First-principles data

1. alpha-Al2O3 (#167), C(Al), charge state +1, off-center C, free-carrier scattering neglected, defect concentration 1×10²⁰ cm⁻³: HSE06 (partly with r2SCAN force constants) + T-matrix and Boltzmann transport (remark: the same calculation in r2SCAN missed its lab check on dopants that give free carriers; the defect's scattering is probably a little low) κ_lat perpendicular to c at 300 K 28.5 W/m·K, phonon thermal conductivity parallel to the c-axis at T = 300 K 29.5 W/m·K